First-principles data

* La3Co3Au in P21/m: r2SCAN meta-GGA formation energy per atom -0.18 eV per atom
* monoclinic Rb3Co2F9 in C2: r2SCAN+U formation energy per atom -2.58 eV per atom